Relaxed structures from a DFT study of SiH3 adsorbed on Si-terminated IrSi(011) (axes b < a < c) precovered with 5.1 F per nm²

They can include metastable forms and reference structures, such as a clean host or a free molecule. Learned potentials proposed many of the starting structures, and made any amorphous part.

A slab (F8H3Ir48Si49), relaxed in rev-vdW-DF2 with the first 48 atoms held:
108
Lattice="13.176 0 0 -5.5698 11.9409 0 0 0 22.5" pbc="T T F"
Si 6.923 2.416 6
Si -0.296 2.818 6
Si 2.237 5.401 6
Si 8.194 5.803 6
Si -2.449 8.386 6
Si 3.507 8.788 6
Si 6.04 11.371 6
Si -1.179 11.774 6
Ir 0.398 0.6 6.788
Ir 4.62 2.107 6.788
Ir 8.888 3.585 6.788
Ir -0.066 5.092 6.788
Ir 4.201 6.571 6.788
Ir 8.423 8.078 6.788
Ir -0.485 9.556 6.788
Ir 3.737 11.063 6.788
Ir 6.696 0.194 7.05
Ir 10.963 1.672 7.05
Ir 2.009 3.179 7.05
Ir 6.277 4.657 7.05
Ir -2.677 6.164 7.05
Ir 1.59 7.643 7.05
Ir 5.812 9.15 7.05
Ir -3.096 10.628 7.05
Si 2.703 0.961 7.837
Si 8.66 1.364 7.837
Si 11.193 3.947 7.837
Si 3.973 4.349 7.837
Si 6.506 6.932 7.837
Si -0.713 7.334 7.837
Si 1.82 9.917 7.837
Si 7.777 10.319 7.837
Si 12.434 0.724 8.916
Si 5.215 1.126 8.916
Si 7.747 3.709 8.916
Si 0.528 4.111 8.916
Si 3.061 6.694 8.916
Si 9.018 7.096 8.916
Si -1.625 9.68 8.916
Si 4.331 10.082 8.916
Ir 10.131 0.415 9.704
Ir 1.222 1.894 9.704
Ir 5.444 3.401 9.704
Ir 9.712 4.879 9.704
Ir 0.758 6.386 9.704
Ir 5.025 7.864 9.704
Ir -3.929 9.371 9.704
Ir 0.339 10.849 9.704
Ir 7.522 1.507 9.9
Ir 11.791 2.953 9.883
Ir 2.818 4.481 9.868
Ir 7.106 5.939 9.929
Ir -1.867 7.47 9.88
Ir 2.432 8.933 9.878
Ir 6.619 10.455 9.871
Ir -2.257 11.906 9.874
Si 3.522 2.257 10.676
Si -1.186 5.255 10.685
Si 4.805 5.636 10.689
Si 7.305 8.246 10.694
Si 0.132 8.616 10.693
Si 2.609 11.229 10.717
Si -4.557 11.594 10.695
Si 9.47 2.66 10.77
Si 0.11 2.06 11.915
Si 6.119 2.466 11.907
Si 8.616 5.021 11.894
Si 1.421 5.476 11.921
Si 3.926 8.06 11.918
Si -3.287 8.438 11.93
Si -0.737 11.033 11.925
Si 5.189 11.442 11.918
Ir 2.153 3.223 12.419
Ir 6.856 0.258 12.532
Ir 10.95 1.838 12.495
Ir -2.529 6.199 12.487
Ir 1.588 7.806 12.471
Ir 5.968 9.214 12.48
Ir -3.1 10.776 12.464
Ir 4.163 1.291 12.69
Ir -0.499 4.279 12.67
Ir 6.29 4.746 12.665
Ir 3.691 5.809 12.704
Ir 7.962 7.244 12.68
Ir -1.016 8.789 12.705
Ir 3.272 10.255 12.719
Ir 7.466 11.768 12.706
Ir 8.391 2.834 13.037
Si 9.107 0.568 13.649
Si 1.863 0.979 13.559
Si 4.287 3.559 13.586
Si 10.463 3.993 13.646
Si -0.319 6.572 13.565
Si 5.65 7.004 13.571
Si 8.168 9.545 13.565
Si 0.975 9.929 13.595
H 7.95 2.523 14.638
Si 7.277 4.239 14.755
F 9.379 0.392 15.226
F 1.782 1.133 15.155
F 4.178 3.545 15.194
F -0.155 6.529 15.162
F 5.568 7.123 15.178
F 8.344 9.498 15.162
F 0.875 10.059 15.194
F 10.582 4.081 15.251
H 8.235 5.239 15.304
H 6.468 3.691 15.874

A slab (F8H3Ir48Si49), relaxed in rev-vdW-DF2 with the first 48 atoms held:
108
Lattice="13.176 0 0 -5.5698 11.9409 0 0 0 22.5" pbc="T T F"
Si 6.923 2.416 6
Si -0.296 2.818 6
Si 2.237 5.401 6
Si 8.194 5.803 6
Si -2.449 8.386 6
Si 3.507 8.788 6
Si 6.04 11.371 6
Si -1.179 11.774 6
Ir 0.398 0.6 6.788
Ir 4.62 2.107 6.788
Ir 8.888 3.585 6.788
Ir -0.066 5.092 6.788
Ir 4.201 6.571 6.788
Ir 8.423 8.078 6.788
Ir -0.485 9.556 6.788
Ir 3.737 11.063 6.788
Ir 6.696 0.194 7.05
Ir 10.963 1.672 7.05
Ir 2.009 3.179 7.05
Ir 6.277 4.657 7.05
Ir -2.677 6.164 7.05
Ir 1.59 7.643 7.05
Ir 5.812 9.15 7.05
Ir -3.096 10.628 7.05
Si 2.703 0.961 7.837
Si 8.66 1.364 7.837
Si 11.193 3.947 7.837
Si 3.973 4.349 7.837
Si 6.506 6.932 7.837
Si -0.713 7.334 7.837
Si 1.82 9.917 7.837
Si 7.777 10.319 7.837
Si 12.434 0.724 8.916
Si 5.215 1.126 8.916
Si 7.747 3.709 8.916
Si 0.528 4.111 8.916
Si 3.061 6.694 8.916
Si 9.018 7.096 8.916
Si -1.625 9.68 8.916
Si 4.331 10.082 8.916
Ir 10.131 0.415 9.704
Ir 1.222 1.894 9.704
Ir 5.444 3.401 9.704
Ir 9.712 4.879 9.704
Ir 0.758 6.386 9.704
Ir 5.025 7.864 9.704
Ir -3.929 9.371 9.704
Ir 0.339 10.849 9.704
Ir -1.361 2.96 9.868
Ir 2.822 4.482 9.87
Ir -1.869 7.468 9.879
Ir 2.426 8.929 9.878
Ir 6.616 10.453 9.867
Ir -2.259 11.908 9.875
Ir 7.538 1.545 9.95
Ir 7.096 5.924 9.986
Si 9.546 2.663 10.644
Si 3.508 2.259 10.677
Si -1.18 5.26 10.688
Si 4.802 5.619 10.729
Si 7.301 8.251 10.696
Si 0.127 8.613 10.694
Si 2.603 11.228 10.71
Si -4.564 11.596 10.693
Si 0.087 2.049 11.924
Si 6.035 2.483 11.906
Si 8.569 5.04 11.923
Si 1.405 5.469 11.921
Si 3.906 8.056 11.902
Si -3.315 8.419 11.936
Si -0.779 11.014 11.93
Si 5.165 11.424 11.925
Ir 10.906 1.819 12.422
Ir 2.122 3.22 12.416
Ir 6.801 0.227 12.51
Ir -2.554 6.178 12.478
Ir 1.571 7.8 12.469
Ir 5.95 9.218 12.468
Ir -3.126 10.763 12.46
Ir 4.12 1.285 12.699
Ir -0.52 4.272 12.671
Ir 3.67 5.818 12.729
Ir 7.928 7.255 12.697
Ir -1.044 8.763 12.699
Ir 3.247 10.246 12.714
Ir 7.445 11.759 12.698
Ir 8.299 2.748 12.781
Ir 6.275 4.766 12.901
Si 9.031 0.562 13.611
Si 1.83 0.963 13.566
Si 4.201 3.541 13.625
Si 10.395 3.933 13.553
Si -0.344 6.558 13.565
Si 5.598 7.075 13.596
Si 8.153 9.547 13.575
Si 0.936 9.926 13.588
H 6.298 5.032 14.509
Si 7.368 3.514 14.78
F 9.254 0.517 15.205
F 1.739 1.123 15.161
F 4.123 3.566 15.237
F 10.457 4.004 15.163
F -0.175 6.516 15.162
F 5.453 7.263 15.191
F 8.306 9.512 15.174
F 0.849 10.044 15.188
H 6.478 2.565 15.499
H 8.091 4.382 15.744
